DFT results

In-Zn-O in the amorphous phase (In:Zn at. ratio 1:3), O atom (bonded to 2 In and 2 Zn; 2.87 Å from the defect) at an O vacancy (charge 0; the missing O was bonded to 2 In and 2 Zn; nearest metals In at 1.4 Å, Zn at 2.1 Å, In at 2.7 Å, Zn at 3.2 Å and Zn at 3.3 Å)
functional: r²SCAN
remark: such values missed their lab check; a learned potential made the glass; includes a lasting rearrangement of the glass
oxygen-17 quadrupolar coupling C_Q: 3.36 MHz
asymmetry ηQ of the quadrupole coupling tensor: 0.20

In-Ga-O in the amorphous phase (In:Ga at. ratio 1:2), O atom (bonded to 2 In and 1 Ga; 2.77 Å from the defect) at interstitial H (charge +1; as a hydroxyl; nearest metals Ga at 2.3 Å, In at 2.5 Å, In at 2.5 Å, Ga at 2.7 Å and Ga at 2.9 Å)
functional: HSE06 on r2SCAN geometries
remark: such values missed their lab check; a learned potential made the glass
oxygen-17 quadrupolar coupling C_Q: 6.07 MHz

amorphous InGaZnO4 of low density (4.75 g/cm³), O atom (neighbours Ga at 1.84 Å (which has 4 O), Ga at 1.89 Å (4 O), In at 2.25 Å (4 O), Zn at 2.44 Å (4 O); 2.61 Å from the defect) at an O vacancy holding two H (charge 0; as two H on metals; the missing O was bonded to 2 In and 1 Zn; nearest metals In at 2.1 Å, In at 2.5 Å, Zn at 2.5 Å, Zn at 2.6 Å and Zn at 3.7 Å)
functional: LAK on r2SCAN geometries
remark: such values missed their lab check; a learned potential made the glass
oxygen-17 quadrupolar coupling C_Q: 3.93 MHz
asymmetry ηQ of the quadrupole coupling tensor: 0.83

amorphous phase of In-Ga-Zn-O with 4:2:3 cation stoichiometry, O atom (bonded to 3 In and 1 Zn; 2.88 Å from the defect) at an O vacancy holding one H (charge +1; as H on metal; the missing O was bonded to 1 In, 1 Ga and 2 Zn; nearest metals Zn at 1.8 Å, Zn at 2.1 Å, In at 2.5 Å, Ga at 2.9 Å and Zn at 3.4 Å)
functional: LAK on r2SCAN geometries
remark: such values missed their lab check; a learned potential made the glass; the sign means little, as η is near 1
oxygen-17 quadrupolar coupling C_Q: -2.09 MHz